Simulation summary

Q: What does HSE06 give for B on Si's site in Si2N2O in Cmc21 (charge 0, spin 1/2, about C1 symmetry, nucleus: Si with 1 O at 1.61 Å and 3 N at 1.69 to 1.81 Å, 1.81 Å from the atom with the most spin, mean of 2 alike) (remark: the isotropic part lacks core polarization)?
A: The isotropic part of the ²⁹Si hyperfine tensor is 26.9 MHz and the anisotropic ²⁹Si hyperfine constant b (A∥ = a + 2b) is 0.28 MHz.

Task: estimate the PBEsol on HSE06 geometries result for V$_{C}$-Mg$_{Si}$ in 4H-SiC (4H polytype, charge +1, spin 1/2, on the hexagonal site of Si and the quasi-cubic site of C, about C1 symmetry, nucleus: Si with 4 C at 1.86 to 1.89 Å, 1.86 Å from the atom with the most spin) (remark: the isotropic part lacks core polarization).
Answer: isotropic part of the ²⁹Si hyperfine tensor 15.3 MHz and anisotropic ²⁹Si hyperfine constant b (A∥ = a + 2b) 0.04 MHz

Task: estimate the PBEsol on HSE06 geometries result for the point defect C$_{i}$ in β-Si$_{3}$N$_{4}$ (charge +1, spin 1/2, about C1 symmetry, nucleus: Si with 4 N at 1.71 to 1.89 Å, 2.74 Å from the atom with the most spin) (remark: the isotropic part lacks core polarization).
Answer: isotropic part of the ²⁹Si hyperfine tensor -57.5 MHz and anisotropic ²⁹Si hyperfine constant b (A∥ = a + 2b) -2.67 MHz

Task: estimate the HSE06 result for Mo on Si's site in diamond cubic Si in Fd-3m (charge -1, spin 1/2, about D2d symmetry, nucleus: Si with 4 Si at 2.35 to 2.36 Å, 3.87 Å from the atom with the most spin, mean of 8 alike) (remark: the isotropic part lacks core polarization).
Answer: isotropic part of the ²⁹Si hyperfine tensor 2.46 MHz and anisotropic ²⁹Si hyperfine constant b (A∥ = a + 2b) -0.73 MHz

Task: estimate the DD-PBE0 on HSE06 geometries result for V$_{Si}$-Zr$_{Si}$ in α-quartz SiO$_{2}$ in P3$_{2}$21 (charge -1, spin 1/2, about C1 symmetry, nucleus: Si with 4 O at 1.59 to 1.71 Å, 2.43 Å from the atom with the most spin) (remark: the isotropic part lacks core polarization).
Answer: isotropic part of the ²⁹Si hyperfine tensor 10.4 MHz and anisotropic ²⁹Si hyperfine constant b (A∥ = a + 2b) -0.55 MHz

Task: estimate the PBEsol on HSE06 geometries result for the point defect V$_{Ge}$ in zincblende Si$_{0.5}$Ge$_{0.5}$ (an ordered alloy, charge -2, spin 1, about D2d symmetry, nucleus: Si with 4 Ge at 2.40 to 2.41 Å, 4.19 Å from the atom with the most spin, mean of 8 alike) (remark: a lower, rearranged state exists; the state is in doubt; the isotropic part lacks core polarization).
Answer: isotropic part of the ²⁹Si hyperfine tensor -5.82 MHz and anisotropic ²⁹Si hyperfine constant b (A∥ = a + 2b) -1.13 MHz

Q: What does HSE06 give for V$_{Zn}$-Si$_{Ga}$ in InGaZnO$_{4}$ in P2/m (Ga and Zn ordered in rows, charge 0, spin 1/2, about C1 symmetry, nucleus: Si with 4 O at 1.62 to 1.68 Å, part of the defect, 5.26 Å from the atom with the most spin) (remark: this charge is never the stable one; the isotropic part lacks core polarization)?
A: The isotropic part of the ²⁹Si hyperfine tensor is 0.03 MHz and the anisotropic ²⁹Si hyperfine constant b (A∥ = a + 2b) is -0.11 MHz.